First-principles data

We ran ωB97M-V/SMD//B3LYP-D4 on the aqueous reaction of water with the SiGe model cluster Si(GeH3)(OH)2-GeH3 that breaks the Si–Ge bond (extra explicit H2O: 3, medium: pure water, mechanism: associative) (remark: this method missed its lab check; the change with temperature is unreliable; ωB97M-V's barriers for Ge and SiGe are far above those from measured etch rates) and found that its maximum Gibbs energy rise from the reactants or any minimum to a later transition state at 80 °C is 88.6 kJ/mol, its log10 of the Eyring rate constant per bond (s⁻¹) in pure water at 80 °C is -0.2, its maximum Gibbs energy rise from the reactants or any minimum to a later transition state at 160 °C is 103.8 kJ/mol and its log10 of the Eyring rate constant per bond (s⁻¹) in pure water at 160 °C is 0.4. When OH⁻ attack on a Sn(OH)3-OSn(OH)3 cluster representing SnO2 with Sn–O bond rupture in aqueous medium (hydrolytic pathway, 1 M etchant, 2 added explicit waters) is calculated with ωB97M-V/SMD//B3LYP-D4 (remark: this method missed its lab check; the change with temperature is unreliable; the metal has fewer neighbors than in many solids, so may react far more easily than its film; the metal may hold too few waters; ωB97M-V's barriers on metals are below measured ones; forms with a further bridge, which can be much lower, were left out), the maximum Gibbs energy rise from the reactants or any minimum to a later transition state at 80 °C is 49.6 kJ/mol and the log10 k (Eyring, per bond, k in s⁻¹, 80 °C, 1 M etchant) is 5.5. When the reaction Si(OH)3-OTi(OH)3 + HF (aqueous Si–O cleavage, Ti silicate cluster model) (extra explicit waters: 3, etchant: 1 M, mechanism: associative) is calculated with ωB97M-V/SMD//B3LYP-D4 (remark: this method missed its lab check; the change with temperature is unreliable; the metal has fewer neighbors than in many solids, so may react far more easily than its film; the metal may hold too few waters; forms with a further bridge, which can be much lower, were left out), the maximum Gibbs energy rise from the reactants or any minimum to a later transition state at 80 °C is 60.9 kJ/mol and the log10 k (Eyring, per bond, k in s⁻¹, 80 °C, 1 M etchant) is 3.9. When the aqueous cleavage of the Hf-O bond of Hf(OH)3-OHf(OH)3 (a cluster model of HfO2) by OH⁻ (1 further explicit water, etchant at 1 mol/L, hydrolysis) is calculated with ωB97M-V/SMD//B3LYP-D4 (remark: this method missed its lab check; the change with temperature is unreliable; the metal has fewer neighbors than in many solids, so may react far more easily than its film; the metal may hold too few waters; with so few waters the separated reactants lie too high, so the etchant seems too reactive; ωB97M-V's barriers on metals are below measured ones; forms with a further bridge, which can be much lower, were left out), the maximum Gibbs energy rise from the reactants or any minimum to a later transition state at 80 °C is 60.5 kJ/mol and the log10 k (Eyring, per bond, k in s⁻¹, 80 °C, 1 M etchant) is 3.9. When Sn silicate Si-O scission by F⁻(aq) (cluster model Si(OH)3-OSn(OH)3) (extra explicit waters: 3, etchant: 1 M, mechanism: associative) is calculated with ωB97M-V/SMD//B3LYP-D4 (remark: this method missed its lab check; the change with temperature is unreliable; the metal has fewer neighbors than in many solids, so may react far more easily than its film; the metal may hold too few waters; forms with a further bridge, which can be much lower, were left out), the maximum Gibbs energy rise from the reactants or any minimum to a later transition state at 80 °C is 62.8 kJ/mol and the log10 k (Eyring, per bond, k in s⁻¹, 80 °C, 1 M etchant) is 3.6. When Ge–Si bond cleavage in Ge(SiH3)(OH)2-SiH3 (SiGe cluster model) by HO2⁻ in aqueous solution with the anion's O–O bond left intact (extra explicit waters: 3, etchant: 1 M, mechanism: associative) is calculated with ωB97M-V/SMD//B3LYP-D4 (remark: this method missed its lab check; the change with temperature is unreliable; ωB97M-V's barriers for Ge and SiGe are far above those from measured etch rates), the maximum Gibbs energy rise from the reactants or any minimum to a later transition state at 80 °C is 98.1 kJ/mol and the log10 k (Eyring, per bond, k in s⁻¹, 80 °C, 1 M etchant) is -1.6. When the reaction of liquid water with Si(SiH3)(SnH3)(OH)-H (a cluster model of SiGeSn) that breaks the Si-H bond (pure water, 3 explicit water molecules added, direct reaction, no adduct formed) is calculated with ωB97M-V/SMD//B3LYP-D4 (remark: this method missed its lab check; the change with temperature is unreliable), the maximum Gibbs energy rise from the reactants or any minimum to a later transition state at 80 °C is 122.9 kJ/mol, the log10 of the Eyring rate constant per bond (s⁻¹) in pure water at 80 °C is -5.3, the maximum Gibbs energy rise from the reactants or any minimum to a later transition state at 160 °C is 137.2 kJ/mol and the log10 of the Eyring rate constant per bond (s⁻¹) in pure water at 160 °C is -3.6. We ran ωB97M-V/SMD//B3LYP-D4 on the cleavage of the Si–Si bond in the Si cluster model SiH2(SiH3)-SiH3 by HF in water (direct mechanism with no adduct intermediate, 3 additional explicit waters, etchant concentration 1 mol/L) (remark: this method missed its lab check; the change with temperature is unreliable) and found that its maximum Gibbs energy rise from the reactants or any minimum to a later transition state at 80 °C is 111.8 kJ/mol and its log10 k (Eyring, per bond, k in s⁻¹, 80 °C, 1 M etchant) is -3.7. When hydrolytic Si–O bond scission in water for the SiH(OSiH3)2–OSiH3 cluster model of hydrogen silsesquioxane (HSQ) (extra explicit H2O: 3, medium: pure water, mechanism: associative) is calculated with ωB97M-V/SMD//B3LYP-D4 (remark: this method missed its lab check; the change with temperature is unreliable), the maximum Gibbs energy rise from the reactants or any minimum to a later transition state at 80 °C is 96.6 kJ/mol, the log10 of the Eyring rate constant per bond (s⁻¹) in pure water at 80 °C is -1.4, the maximum Gibbs energy rise from the reactants or any minimum to a later transition state at 160 °C is 112.0 kJ/mol and the log10 of the Eyring rate constant per bond (s⁻¹) in pure water at 160 °C is -0.5. We ran ωB97M-V/SMD//B3LYP-D4 on the aqueous cleavage of the Si-Si bond of SiH(OSiH3)2-SiH3 (a cluster model of silicon's native oxide) by HF (extra explicit waters: 3, etchant: 1 M, mechanism: associative) (remark: this method missed its lab check; the change with temperature is unreliable) and found that its maximum Gibbs energy rise from the reactants or any minimum to a later transition state at 80 °C is 99.9 kJ/mol and its log10 k (Eyring, per bond, k in s⁻¹, 80 °C, 1 M etchant) is -1.9. We ran ωB97M-V/SMD//B3LYP-D4 on aqueous Nb–N bond scission via acid hydrolysis with H3O⁺ in a NbO(OH)2-NHNbO(OH)2 cluster representing the oxidized surface of niobium nitride (hydrolytic pathway, 1 M etchant, 3 added explicit waters) (remark: this method missed its lab check; the change with temperature is unreliable; rough, as its top isn't a saddle; the metal has fewer neighbors than in many solids, so may react far more easily than its film; the metal may hold too few waters; ωB97M-V's barriers on metals are below measured ones; forms with a further bridge, which can be much lower, were left out) and found that its maximum Gibbs energy rise from the reactants or any minimum to a later transition state at 80 °C is 30.6 kJ/mol, its log10 k (Eyring, per bond, k in s⁻¹, 80 °C, 1 M etchant) is 8.3, its maximum Gibbs energy rise from the reactants or any minimum to a later transition state at 160 °C is 29.0 kJ/mol and its log10 k (Eyring, per bond, k in s⁻¹, 160 °C, 1 M etchant) is 9.5. We ran ωB97M-V/SMD//B3LYP-D4 on the aqueous cleavage of the W-O bond of WO2(OH)-OWO2OH (a cluster model of WO3) by Cl⁻ (3 further explicit waters, etchant at 1 mol/L, a path on which the metal first binds the new group) (remark: this method missed its lab check; the change with temperature is unreliable; the metal has fewer neighbors than in many solids, so may react far more easily than its film; the metal may hold too few waters; ωB97M-V's barriers on metals are below measured ones; forms with a further bridge, which can be much lower, were left out) and found that its maximum Gibbs energy rise from the reactants or any minimum to a later transition state at 80 °C is 43.5 kJ/mol and its log10 k (Eyring, per bond, k in s⁻¹, 80 °C, 1 M etchant) is 6.4.